Computed values

YTi₂Co₂ (I4/mmm, tetragonal), Cu_Co center, 1-in-10 replacement | r²SCAN | length of lattice vector a: 4.163 angstrom | c: 9.735 angstrom | avg. dopant–NN distance (5 neighbors): 2.512 angstrom | ΔV_atom/V_atom: 0.830 %
CaMg₁₁Pd (C2/m, monoclinic) | r²SCAN | length of lattice vector a: 5.747 angstrom | unit cell dimension b: 14.40 angstrom | c: 7.650 angstrom
In₅Ga₂P₅As₂ (Cm, monoclinic), Sn_Ga center (next to 4 P), 1-in-6 replacement | r²SCAN | length of lattice vector a: 7.206 angstrom | unit cell dimension b: 4.161 angstrom | c: 23.75 angstrom | avg. dopant–NN distance (4 neighbors): 2.643 angstrom | ΔV_atom/V_atom: 1.623 %
LaV2Si2C (P4/mmm), Al substituting for Si, 1 in 8 | r²SCAN | length of lattice vector a: 4.072 angstrom | c: 5.642 angstrom | avg. dopant–NN distance (5 neighbors): 2.604 angstrom | ΔV_atom/V_atom: 0.950 %
CrCu7 (Fm-3m), Fe substituting for Cr, 1 in 4 | PBEsol | length of lattice vector a: 7.197 angstrom | avg. dopant–NN distance (12 neighbors): 2.521 angstrom | ΔV_atom/V_atom: -0.659 %
PdCuZnAl (P4mm, tetragonal) | r²SCAN | length of lattice vector a: 3.037 angstrom | c: 5.812 angstrom | density: 8.128 g cm⁻³ | average nearest-neighbor distance: 2.562 angstrom | shortest interatomic distance: 2.547 angstrom
NbI₅ (niobium(V) iodide) (P2₁/c, monoclinic), Zr_Nb center, 25% Zr substitution | r2SCAN+D3(BJ) | length of lattice vector a: 10.73 angstrom | unit cell dimension b: 6.427 angstrom | c: 14.21 angstrom | avg. dopant–NN distance (6 neighbors): 2.861 angstrom | ΔV_atom/V_atom: -0.256 %
Sr2PbO4-type dicadmium stannate, Li_Sn center, 1-in-4 replacement | r²SCAN | length of lattice vector a: 5.574 angstrom | unit cell dimension b: 9.820 angstrom | c: 3.188 angstrom | avg. dopant–NN distance (6 neighbors): 2.148 angstrom | ΔV_atom/V_atom: -1.755 %
WMo₂Co₂ (I4mm, tetragonal) | r²SCAN | length of lattice vector a: 3.119 angstrom | c: 14.09 angstrom | density: 11.96 g cm⁻³ | average nearest-neighbor distance: 2.573 angstrom | shortest interatomic distance: 2.524 angstrom
OsSi₂ (osmium disilicide) (Cmce, orthorhombic), Mn_Os center (site 2 of 2), 1-in-8 replacement | r²SCAN | length of lattice vector a: 10.13 angstrom | unit cell dimension b: 8.088 angstrom | c: 8.196 angstrom | avg. dopant–NN distance (8 neighbors): 2.447 angstrom | ΔV_atom/V_atom: -0.930 %
InGa₂Sc₃N₆ (Amm2, orthorhombic) | r²SCAN | length of lattice vector a: 4.567 angstrom | unit cell dimension b: 3.593 angstrom | c: 18.84 angstrom | density: 5.083 g cm⁻³ | average nearest-neighbor distance: 2.052 angstrom | mean nearest-neighbour (NN) distance of scandium for a coordination number of 5: 2.165 angstrom
MgZn₃O₄ (Cmcm, orthorhombic) | r²SCAN | length of lattice vector a: 7.795 angstrom | unit cell dimension b: 7.788 angstrom | c: 6.504 angstrom
InAl₅As₂Sb₄ (P3m1, trigonal) | r²SCAN | length of lattice vector a: 4.293 angstrom | c: 21.10 angstrom
YAlGe (I4/mmm), Cd substituting for Al, 1 in 10 | r²SCAN | length of lattice vector a: 4.121 angstrom | c: 14.48 angstrom | avg. dopant–NN distance (12 neighbors): 2.992 angstrom | ΔV_atom/V_atom: 1.041 %
Co3Sn7 (Im-3m) | r²SCAN | length of lattice vector a: 9.167 angstrom
Cu4O3 (I41/amd), P substituting for O (site 1 of 2), 1 in 12 | r²SCAN | length of lattice vector a: 5.918 angstrom | c: 9.930 angstrom | avg. dopant–NN distance (4 neighbors): 2.110 angstrom | ΔV_atom/V_atom: 4.896 %